formula; space group; case; theory; remark; ΔE_f [eV]
HfTiSi4; Amm2; neutral Ti vacancy, 30-atom cell, from the pure elements; DFT (PBEsol); -; 2.86
Zr4H7O; P-43m; neutral Zr vacancy, 24-atom cell, from the pure elements; PET-OMat-S (machine-learned potential); -; 2.72
ZrSiC2; P3m1; point defect V_C^× (next to 1 Si and 3 Zr), 32-atom cell, from the pure elements; revPBE; doubtful: it includes the strain energy of another functional's geometry; 1.02
GaP (gallium phosphide); R-3m; point defect H_i^×, 28-atom cell, Ga-rich; AM05; doubtful: it includes the strain energy of another functional's geometry; 1.49
PtPdTe4; P21/c; point defect V_Pt^×, 24-atom cell, from the pure elements; DFT (PBE); doubtful: it includes the strain energy of another functional's geometry; 0.25
GeSi3; P3m1; neutral Ge vacancy, 36-atom cell, Ge-rich; r2SCAN meta-GGA; -; 3.53
GeSi2N4; Pm; neutral Si vacancy (site 1 of 4), 28-atom cell, from the pure elements; DFT (PBE); -; 11.12
hexagonal mercuric oxide; P3121; point defect Hg_i^×, 24-atom cell, O-rich; r²SCAN+D3(BJ); -; 3.80
anti-ThCr2Si2-type La2BiO2; -; point defect H_i^×, 25-atom cell, from the pure elements; SCAN; doubtful: it includes the strain energy of another functional's geometry; 0.41
ordered NbS1.5Te0.5; Pmn21; point defect V_Nb^× (5-fold site), 24-atom cell, from the pure elements; PET-OMat-S (machine-learned potential); doubtful: it includes the strain energy of another functional's geometry; 4.07
Y2Zr2O7; Fd-3m; neutral Y vacancy, 44-atom cell, from the pure elements; r2SCAN meta-GGA; -; 15.19
HAl5O8; P63mc; neutral O vacancy (site 2 of 4), 28-atom cell, from the pure elements; DFT (PBEsol); doubtful: it includes the strain energy of another functional's geometry; 6.63
ordered PbS0.5Se0.25Te0.25; R3m; point defect Te_S^× (site 2 of 2), 32-atom cell, from the pure elements; DFT (PBE); -; 0.51
RhPt; R-3m; point defect V_Rh^×, 32-atom cell, Rh-rich; r2SCAN meta-GGA; -; 1.21
ordered Rb0.5Na0.5HO; Pm; point defect V_H^× (site 2 of 2), 48-atom cell, from the pure elements; DFT (PBE); -; 2.76
ordered Ta0.4Nb0.6N; P-6m2; point defect B_i^×, 40-atom cell, from the pure elements; DFT (PBE); doubtful: it includes the strain energy of another functional's geometry; 5.38
Bi2Sb4Te9; -; point defect V_Sb^× (site 1 of 4) in a sheet, 30-atom cell, from the pure elements; SevenNet-0 (machine-learned potential); -; 0.91
In2NP; R3m; point defect V_P^×, 28-atom cell, from the pure elements; DFT (PBEsol); -; 0.30
NbMoS4; P-6m2; point defect V_S^× (next to 3 Mo), 24-atom cell, from the pure elements; PBE+D3(BJ); -; 3.57
In2Ga4As5Sb; P3m1; neutral As vacancy (site 1 of 5), 36-atom cell, from the pure elements; r2SCAN meta-GGA; doubtful; 3.59
Ga2AlPAs2; P3m1; point defect Ga_As^× (next to 4 Ga), 24-atom cell, from the pure elements; DFT-LDA; doubtful: it includes the strain energy of another functional's geometry; 1.66
Ta2NbC3; P-3m1; point defect V_C^× (next to 6 Ta), 24-atom cell, from the pure elements; PET-OMat-S (machine-learned potential); -; 0.31
Si3C; P-4m2; point defect V_Si^× (next to 4 Si), 32-atom cell, C-rich; DFT (PBEsol); doubtful: it includes the strain energy of another functional's geometry; -0.63
NbMoS2Se2; P3m1; neutral S-on-Mo antisite, 24-atom cell, from the pure elements; LAK; doubtful: it includes the strain energy of another functional's geometry; 6.33
cubic barium fluoride; Fm-3m; point defect Li_i^×, 24-atom cell, Ba-rich; DFT (PBE); -; 2.35
CaCd2As2; P-3m1; point defect Cd_i^×, 30-atom cell, from the pure elements; DFT-LDA; doubtful: it includes the strain energy of another functional's geometry; 1.60
Sb8Se5S7; Pm; neutral H interstitial, 40-atom cell, from the pure elements; r2SCAN meta-GGA; doubtful: it includes the strain energy of another functional's geometry; 0.96
W3MoSe8; P-6m2; neutral Se vacancy (site 1 of 4), 36-atom cell, from the pure elements; r²SCAN+rVV10; doubtful: it includes the strain energy of another functional's geometry; 3.22
Cu2GaAlSe4; I-4; neutral Se interstitial, 40-atom cell, from the pure elements; r2SCAN meta-GGA; -; 2.33
ordered W0.375Mo0.625N; Cm; point defect W_Mo^× (site 3 of 3), 32-atom cell, from the pure elements; r²SCAN+SOC; doubtful: it includes the strain energy of another functional's geometry; 0.57
ordered K0.5Na0.5HS; Pm; point defect K_i^×, 36-atom cell, from the pure elements; PET-OMat-S (machine-learned potential); -; -0.57
TiMoCo6; P-6m2; point defect Ti_Co^× (site 2 of 2), 24-atom cell, from the pure elements; DFT (PBE); -; 0.25